DFT results

4H-SiC, interstitial Ni, 4H polytype, charge +2, spin 1, about C3v symmetry, nucleus: C with 4 Si at 1.91 to 1.98 Å and 1 Ni at 2.09 Å, 2.09 Å from the atom with the most spin, mean of 3 alike by r2SCAN on HSE06 geometries -> Voronoi atomic spin population ρ 0.058 electrons
c-Si, interstitial vanadium, charge +1, spin 2, about D2d symmetry, nucleus: Si with 4 Si at 2.35 to 2.36 Å, 5.95 Å from the atom with the most spin, mean of 8 alike by r2SCAN on HSE06 geometries (remark: the ground state is unsure) -> Voronoi atomic spin population ρ 0.011 electrons
baddeleyite-type HfO₂, vacancy on the O sublattice, charge -1, spin 1/2, on the O site with 4 Hf at a mean 2.20 Å, about C1 symmetry, nucleus: Hf with 6 O at 2.09 to 2.21 Å, 3.26 Å from the atom with the most spin by PBEsol on HSE06 geometries -> Voronoi atomic spin population ρ 0.186 electrons
beta-Si₃N₄ in #176, C–C complex (C_N–C_Si), charge +2, spin 1/2, on the N site with 3 Si at a mean 1.73 Å, about Cs symmetry, nucleus: Si with 4 N at 1.71 to 1.80 Å, 4.1 Å from the atom with the most spin, mean of 2 alike by HSE06 -> Voronoi atomic spin population ρ 0.005 electrons, s-projected spin magnetization within the atom's PAW sphere 0.001 electrons, l = 1 component of the spin population in the atom's PAW sphere 0.003 electrons, d-orbital spin population in the atom's PAW sphere 0.001 electrons
α-quartz SiO₂, O–O complex (Oᵢ–Oᵢ), charge -1, spin 1/2, about C1 symmetry, nucleus: Si with 4 O at 1.59 to 1.63 Å, 3.21 Å from the atom with the most spin by HSE06 -> Voronoi atomic spin population ρ 0.000 electrons